When the reaction C6H13S* + H* → HexSH at a full inhibitor layer of hexanethiol (bound by HexSH + OH* → C6H13S* + H2O; 4.2 per nm²) on amorphous HfO₂ with 6.7 OH/nm² (1.19 nm² periodic slab model) is calculated with r2SCAN+rVV10 (remark: one patch of a glass that a learned potential made), the H–S separation at the saddle point for the bond that forms is 1.48 Å, the O–H separation at the saddle point for the bond that breaks is 1.45 Å, the S–Hf separation at the saddle point for the bond that breaks is 2.79 Å, the lower bound for the imaginary normal-mode frequency of the first-order saddle point is 412 1/cm and the ZPVE contribution to the activation energy is -0.13 eV.

When Zn on La's site in hexagonal La2O3 in P-3m1 (net spin 0 μB at charge -1 and 1 μB at charge -2) is calculated with HISS (remark: one charge is never the lowest (negative U); the host also self-traps holes; such values missed their lab check), the Eem^vert (h⁺ capture, initial q = -2) is 3.90 eV.

We ran HSE06 on r2SCAN geometries on an O atom (bonded to 2 In and 1 Ga; 3.74 Å from the defect) at an O vacancy holding one H (charge +1; as H on metal; the missing O was bonded to 3 In and 1 Zn; nearest metals In at 2.1 Å, In at 2.3 Å, Zn at 2.4 Å, In at 2.7 Å and Zn at 3.1 Å) in a-InGaZnO (In:Ga:Zn = 4:2:3) (remark: such values missed their lab check; a learned potential made the glass) and found that its C_Q(¹⁷O) is 5.33 MHz.

When an O atom (bonded to 4 In at 2.11 to 2.35 Å) (the lower in coupling of 2 such) in a-InGaZnO (In:Ga:Zn = 10:1:1) (undefected host, quenched structure no. 4) is calculated with HSE06 on r2SCAN geometries (remark: such values missed their lab check; a learned potential made the glass), the C_Q(¹⁷O) is 2.63 MHz.

When an O atom (bonded to 1 In and 2 Ga; 3.29 Å from the defect) at an O vacancy (charge +2; the missing O was bonded to 2 Ga and 1 Zn; nearest metals Ga at 2.3 Å, Ga at 2.8 Å, Zn at 3.4 Å and In at 4.0 Å) in low-density amorphous InGaZnO₄ (5.24 g/cm³) is calculated with LAK on r2SCAN geometries (remark: such values missed their lab check; a learned potential made the glass), the C_Q(¹⁷O) is 4.19 MHz.

When the reaction SiCl2F* → SiCl2* + F* on Ru/Si-terminated CsCl-type RuSi(110) is calculated with r2SCAN+rVV10//rev-vdW-DF2 (remark: the same calculation in rev-vdW-DF2 missed its lab check), the activation energy from the adsorbed reactant is 1.24 eV.

We ran rev-vdW-DF2 on H at a subsurface interstitial site of Si-terminated tetragonal MoSi₂(112) (weakest-bound H at 9.7 atoms/nm² (8/cell), most stable site at 2.15–4.3 Å depth, others still adsorbed) (remark: this method missed its lab check on pure metals) and found that its energy relative to the adsorbed state H* is 1.19 eV.

When rock-salt MgO with 8 Ca for Mg in 16 formula units (one quasi-random cell, stress-free, space group P1, pseudocubic axes a ≤ b ≤ c) is calculated with r2SCAN+rVV10 (remark: not checked against measurements; includes local shifts around the defects), the mean Mg polar displacement along the a axis is 0.011 Å, the polar displacement parallel to b averaged over magnesium sites is 0.002 Å, the mean Mg polar displacement ⟨uc⟩ is 0.004 Å and the P_ionic from formal oxidation states is 1.0 μC/cm².

When a C atom (in CO; bonded to O, and to Ru of the surface; one of 2 alike) of reacted dicobalt hexacarbonyl tert-butylacetylene (split into C10H9Co2O4 (on Al and Ru), 2 × CO (on Ru) and H (on Ru)) on bare RuAl(110) (coverage 1.00 per nm²) is calculated with r2SCAN on r2SCAN+rVV10 geometries (remark: other products may be lower), the net Bader charge of the carbon atom in the ground state is 0.83 e, the C Bader charge (core-hole state, incl. hole charge) is 0.16 e and the Bader electron gain ΔN of the adsorbate in response to core ionization (overestimates the transferred charge) is 1.10.

We ran PBEsol on HSE06 geometries on an yttrium interstitial defect (Yᵢ) in silicon (Si) (charge +2, spin 1/2, about C3v symmetry, nucleus: Si with 4 Si at 2.33 to 2.54 Å and 1 Y at 2.87 Å, 2.87 Å from the atom with the most spin, mean of 3 alike) and found that its spin-up minus spin-down electron count in the atom's Voronoi cell is 0.061 electrons.

We ran PBEsol on the tetragonal (P42/nmc) phase of Hf₀.₇₅Zr₀.₂₅O₂ doped with Sr on 6.25% of cation sites, with 3.12% of the O sites vacant for charge compensation (stress-free, Hf₂₃Zr₇Sr₂O₆₂ SQS supercell, one configuration) (remark: not checked against measurements; the tetragonal cell is distorted, and is tetragonal only on average) and found that its mean optical dielectric constant is 5.11.

We ran r2SCAN+rVV10 on Si(nPr)Cl3 adsorbed on dried amorphous SiO2, with strained, exposed Si and 1.4 free OH per nm² (coverage 0.69 per nm², intact) (remark: one small patch, and a learned potential made the glass; the surface is metastable, as it has a lower form; at best metastable, as a reacted form is lower in r2SCAN+rVV10) and found that its surface distortion energy is 0.03 eV, its ΔE_def of the adsorbate is 0.02 eV, its interaction term of the adsorption energy, with adsorbate and surface in their deformed geometries is -0.84 eV and its non-local dispersion part of the adsorption energy is -0.53 eV.

We ran optB88-vdW//r2SCAN+rVV10 on tricarbonyl(trimethylenemethane)ruthenium adsorbed on a full inhibitor layer of 1,3-dimethylimidazol-2-ylidene (bound by IMe → C5H7N2* + ½ H2; 3.8 per nm²) on Ru (0001), bare (1.57 nm² periodic slab model) (remark: not checked against measurements) and found that its molecular E_ads, negative for exothermic adsorption is -0.64 eV.

When SiHF₃ adspecies on the Si termination of TaSi₂(10-12) is calculated with detailed balance with unit sticking on rev-vdW-DF2 (remark: this method missed its lab check on binding energies; some starts fell apart, so it may be short-lived), the log10 of the desorption rate constant in s⁻¹ at 200 °C is 13.1, the log10 of the desorption rate constant in s⁻¹ at 300 °C is 13.3 and the log10 of the desorption rate constant in s⁻¹ at 400 °C is 13.5.

When the gas-phase dissociative electron attachment e⁻ + tBuBr → tBu + Br⁻ (parent molecule: tert-butyl bromide) is calculated with ωB97M-V//ωB97X-D3(BJ) (remark: not checked against measurements), the thermochemical threshold at 0 K is -0.34 eV.

We ran r2SCAN with HSE06 band edges on Ta on Al's site in alpha-AlF3 in R-3c (remark: spin-orbit coupling matters here, and is left out; less sure for a partly filled d or f shell; an unsure finite-size correction; the host's gap may be too narrow) and found that its double donor level (2+/1+) above Ev is 4.74 eV, its double donor level (2+/1+) below Ec is 5.78 eV, its double acceptor level (1-/2-) above Ev is 10.13 eV and its double acceptor level (1-/2-) below Ec is 0.38 eV.

We ran RPBE on F at the coincidence interface of Ir(111) with N-terminated TiN(111) (one solute atom per 1.02 nm², matched at 16:13 surface cells, rotated by 13.9°, TiN strained by 0.8% and 0.8%) (remark: not checked against measurements; an idealized interface, with no sites tried inside the TiN) and found that its solute segregation energy to the lowest-energy site from a substitutional site in bulk Ir (negative if bound) is -3.41 eV.

We ran r2SCAN+rVV10 on an unsupported (111) nanosheet comprising 5 cationic layers of orthorhombic Pca21-ZrO₂ (2 adsorbed H₂O per face in a 46 Å² cell, negative face given 1 H⁺ taken from the positive face, polar direction c) (remark: not checked against measurements) and found that its cation layer 1–2 spacing (numbering from the +P face) is 2.965 Å, its cation layer 2–3 spacing (numbering from the +P face) is 2.957 Å, its cation layer 3–4 spacing (numbering from the +P face) is 2.964 Å and its cation layer 4–5 spacing (numbering from the +P face) is 2.966 Å.

We ran B2GP-PLYP-D3(BJ)//ωB97X-D3(BJ) on gaseous Si(OH)3(OMe) (name: trihydroxy(methoxy)silane) (remark: not checked against measurements) and found that its vertical ionisation energy (VIE) is 11.06 eV and its IE_ad is 10.02 eV.

We ran PBEsol on r2SCAN+rVV10 geometries on a rutile cell of 8 TiO₂ formula units with 2 Ti replaced with Y and 1 O atom removed (lowest-energy configuration found, (110) film epitaxially strained to RuO₂, space group Cm, axes of the ideal rutile cell with a ≤ b) (remark: this method missed its lab check; the rutile cell is partly reconstructed; for one orientation of the dopants) and found that its ε∞,aa is 5.24, its optical dielectric constant along the b axis is 5.55 and its c-axis electronic dielectric constant is 5.93.

When the reaction MoOF4 → MoOF4* (between the inhibitors) at a full inhibitor layer of butanethiol (bound by BuSH → C4H9S* + ½ H2; 5.9 per nm²), less one molecule per cell, on bare Mo(110) (1.54 nm² cell) is calculated with rev-vdW-DF2//r2SCAN+rVV10 (remark: not checked against measurements; other bonds change too; the inhibitors move aside, over an unknown barrier), the reaction energy from the separated reactants to the adsorbed products is -2.81 eV.

When the reaction Al-O + NH3 → Al-NH2 + H-O of one molecule with one Al-O bond in a-Al₂O₃ (at the transition state for one representative 1.77 Å Al–O bond, attacked Al coordinated by 4 O, leaving O by 3 Al at 115° and 118° to that bond) is calculated with r2SCAN+rVV10 (remark: a learned potential made the glass; other bonds change too; the attacked bond doesn't fully break; a higher saddle may lie on the way), the net Bader charge of the aluminum atom under attack is 2.49 e, the Bader charge on the leaving O atom is -1.55 e, the Bader effective charge of the N atom originating from the molecule is -1.68 e and the Bader charge of the transferred hydrogen is 0.65 e.

When zirconium incorporated on the aluminum sublattice (ZrAl) in zinc-blende aluminum phosphide in F-43m, #216 (charge +1, defect conc. 1E20 cm-3, w/o free-carrier scattering) is calculated with r2SCAN + T-matrix and Boltzmann transport (remark: this method missed its lab check on dopants that give free carriers), the mean inverse phonon lifetime at 1 THz from the defect mass difference alone is 0.22 ns⁻¹, the mean inverse phonon lifetime at 1.5 THz from the defect mass difference alone is 1.5 ns⁻¹, the mean inverse phonon lifetime at 2 THz from the defect mass difference alone is 8.2 ns⁻¹, the mean inverse phonon lifetime at 3 THz from the defect mass difference alone is 170 ns⁻¹, the mean inverse phonon lifetime at 4 THz from the defect mass difference alone is 76 ns⁻¹ and the mean inverse phonon lifetime at 6 THz from the defect mass difference alone is 48 ns⁻¹.

We ran ωB97M-V//ωB97X-D3(BJ) on gas-phase cleavage of the parent ion VOBr₂⁺ into the fragment ion VOBr⁺ and atomic Br (remark: not checked against measurements; unsure, as CCSD(T) disagrees) and found that its ΔE_diss(0 K) is 2.10 eV.

When initially clean NiSi(010) (Pnma setting, b the shortest axis) after adsorption of 7.1 I/nm² (in-plane supercell area: 1.13 nm2) is calculated with r2SCAN+rVV10 (remark: a rebuilt layer, which a real surface needn't reach; the starting surface has a lower form), the E_vac − EF is 5.25 eV and the change in work function from the unmodified surface is 0.47 eV.

We ran TASK on r2SCAN geometries on Al-substituted Si₃Ge (P-4m2, 12.5% of the Ge sublattice, dopant concentration 1.5×10²¹ cm⁻³) (ordered alloy, neutral dopants in a periodic supercell, undoped r2SCAN lattice parameters, without SOC) (remark: the same calculation in HSE06 missed its lab check) and found that its Drude effective mass for an equal density of holes in the rigid bands of the undoped host is 0.344 m_e and its bare plasma frequency ωp of the pristine host under rigid-band p-type doping to the same carrier density is 2.46 eV.

When a Ga atom (bonded to 4 O; 3.85 Å from the defect) at interstitial H (charge -1; as H on metal; nearest metals In at 1.8 Å, In at 2.3 Å, In at 2.4 Å, Zn at 2.7 Å and In at 3.4 Å) in amorphous In-Ga-Zn oxide (In:Ga:Zn = 5:1:3) is calculated with r2SCAN (remark: such values missed their lab check; a learned potential made the glass; usually not the lowest form at this charge; includes a lasting rearrangement of the glass), the C_Q (e²qQ/h) of ⁷¹Ga is -8.2 MHz and the ηQ is 0.66.

We ran RPBE//rev-vdW-DF2 on the reaction Ir(C2H4)2(Cp)* + H* → Ir(C2H4)2* + CpH* on Al/Ir-terminated IrAl(110) (remark: this method puts whole depositions too far uphill) and found that its ΔE_rxn (species adsorbed separately) is -1.35 eV.

We ran ωB97X-D3(BJ) on the product complex of the gas-phase reaction Hf(N(CH3)2)3Cp + HOSiH2OSiH2OH → Hf(OSiH2OSiH2OH)(N(CH3)2)2Cp + HN(CH3)2 (singlet; second reactant: a molecular model of a pair of neighbouring silanols; surface modeled: silica) and found that its r(Hf–N) of the scissile bond is 2.48 Å, its MBO of the Hf–N bond that breaks in the reaction is 0.30, its r(H–O) of the scissile bond is 2.46 Å, its MBO of the H–O bond that breaks in the reaction is 0.00, its Hf–O separation for the bond created by the reaction is 2.02 Å and its bond order (Mayer) of the Hf–O bond formed on going from reactants to products is 0.82.

When ion-pair production in the gas phase (e + Ni(CO)₂(OH₂) → H₂O⁺ + Ni(CO)₂⁻ + e) is calculated with CCSD(T)//ωB97X-D3(BJ) (remark: not checked against measurements; some of this molecule's thresholds have a large triples correction; spin-contaminated), the thermochemical threshold at 0 K is 12.80 eV.

When Mo(N(CH₃)₂)2(ads) on Mo₅Si₃(110) (Si termination) is calculated with rev-vdW-DF2 (remark: this method missed its lab check), the formation energy ΔEf with respect to solid molybdenum and gaseous CH₄, NH₃ and H₂ is 2.81 eV.

When an O atom (in C5O5W; bonded to C; one of 5 alike) of reacted W(CO)6 (split into C5O5W (on Co and Si) and CO (on Co)) on Si-terminated bare CoSi₂(111) surface (outermost trilayer Si-Co-Si) (coverage 0.91 × 10¹⁴ cm⁻²) is calculated with PBEsol ΔSCF on r2SCAN+rVV10 geometries (remark: its lab check passed, but had no case like this; other products may be lower; a charge-transfer final state, so the main line may lie higher), the BE(O 1s) relative to the Fermi edge with single-line experimental calibration is 532.47 eV.